DFT results

compound, symmetry, functional, computed bandgap energy [eV]
PbSn2Si5, "Pm, No. 6", PBEsol, 0.0